DFT-r2SCAN run on 6H-perovskite Ba3BiIr2O9 finished: Bi quadrupolar asymmetry parameter ηQ = 0.23, Vzz(Ir) = 30.7 ×10²¹ V/m², Ir quadrupolar asymmetry parameter ηQ = 0.64
r²SCAN+rVV10 run on chalcopyrite magnesium germanium phosphide (001)/tetragonal AlGaAs2(001) [zincblende (100)] junction finished: ideal work of adhesion = 2.41 J m⁻²
r²SCAN+U run on Mn2NbO3(PO4) (space group Cm) finished: root-mean-square displacement of manganese atoms along a at 298 K = 0.084 Å, u_rms(Mn) along b at 298 K = 0.093 Å, rms displacement of Mn along c at 298 K = 0.100 Å, root-mean-square displacement of niobium atoms along a at 298 K = 0.065 Å, u_rms(Nb) along b at 298 K = 0.077 Å, rms displacement of Nb along c at 298 K = 0.066 Å
r²SCAN with spin–orbit coupling run on CoIr (space group P4/mmm, no. 123) finished: orbital moment per Co atom (M ∥ a) = 0.063 μB
r²SCAN+rVV10 with HSE06 band edges run on ordered Ga0.5Al0.5Sb (space group P-4m2, no. 115), native aluminum interstitial (Al_i), in the growth environment that most promotes this defect (remark: further charges may be stable) finished: defect formation energy at mid-gap = 1.52 eV
r²SCAN+rVV10 with HSE06 band edges run on ordered MgBr0.5Cl1.5 (space group R-3m, no. 166), native bromine interstitial (Br_i) finished: ZPL position for electron capture by a center of charge 0 = 3.89 eV, structural relaxation energy after a defect of charge 0 captures an electron = 1.47 eV, average phonon energy for electron capture in charge state 0 = 36 meV, classical barrier for electron capture by multiphonon emission at a center of charge 0 = 1.00 eV, peak photon energy emitted if electron capture by the 0 charge state is radiative = 2.42 eV, free-to-bound emission linewidth at 300 K (electron capture in charge state 0) = 0.70 eV
r²SCAN with HSE06 band edges run on rutile HfO2 (space group P4_2/mnm, no. 136), native hafnium interstitial (Hf_i), in the growth environment that most promotes this defect (remark: further charges may be stable) finished: formation energy at the VBM for charge state +1 = 0.12 eV
r²SCAN+rVV10 with HSE06 band edges run on Sb2S3 (space group C2/m, no. 12), antimony-site manganese (Mn_Sb), Wyckoff 4i, x = 0.13, y = 0, z = 0.49, growth conditions giving the defect its lowest formation energy (remark: further charges may be stable) finished: defect formation energy at mid-gap = 0.71 eV
DFT-r2SCAN run on CaAu4Ga4 (space group P4_2/nmc, no. 137), 197Au nuclear gamma resonance (NGR) spectrum finished: Au Mössbauer ΔEQ = -1.38 mm/s, Vzz(Au) = -12.9 ×10²¹ V/m², Au quadrupolar asymmetry parameter ηQ = 0.17
DFT-r2SCAN run on YFePdGe2 (space group I-4m2) finished: Néel temperature = 329 K, magnetic ordering temperature in the mean-field approximation = 471 K, Weiss constant θ = -80 K, energy span of the magnon dispersion = 135 meV, maximum spin-wave velocity = 40 km/s
r²SCAN+rVV10 run on cubic perovskite rubidium calcium fluoride (110)/cuprite cuprous oxide (110) junction finished: potential step due to the interface dipole = 0.15 eV
r²SCAN+rVV10 run on KIrP (space group P4/nmm) finished: magnitude of e²qQ/h at the Ir site = 173 MHz, maximum iridium nuclear quadrupole resonance (NQR) frequency = 86.5 MHz